Calculated properties

1. gallium selenide GaSe, Bi_Se defect in a sheet, site fraction 1/18: r²SCAN (remark: doubtful) E_vac − EF 5.7 eV
2. CoAuIn (P3m1), (11-20) surface, 6.7 Å film: PBEsol mean nearest-neighbour (NN) spacing 2.600 Å, slab thickness between the outermost nuclei 5.144 Å, minimum atomic pair distance r_min 2.300 Å
3. In6NSb2PAs2 (Cm, no. 8): LDA (remark: doubtful: it includes the strain energy of another functional's geometry) mixing enthalpy with respect to Cm In6NP3As2 and Cm In6NSb3As2 7.017 meV/atom
4. Ba2AgSbO6 (I4/m, no. 87), V_Sb^0 defect, 50-atom supercell, referenced to the pure elements: LDA (remark: doubtful: it includes the strain energy of another functional's geometry) formation energy E_f 9.5 eV
5. Zr-Sn compound Zr2Sn, thin film exposing the (100) face, film thickness ~8 Å: WC D(E) averaged from about 0.2 eV below to about 0.2 eV above EF 1.296 states/eV per atom
6. Ni-Cu compound Ni3Cu4 (C2/m, no. 12), (100) surface plane, film thickness 5.4 Å: r²SCAN surface formation energy 2.2 J/m2
7. YBO2Se (100) (Cmc21, no. 36), film thickness 11.2 Å: PBEsol ionization potential (IP) 5.2 eV
8. silver cadmium indium sulfide AgCd2InS4 (Cm, no. 8), Br_S defect (next to 1 Ag, 1 Cd and 2 In), site fraction 1/16: HSE06 computed largest energy gap near the Fermi level 0.921 eV, computed energy of the lowest unoccupied state relative to the highest occupied state 0.000 eV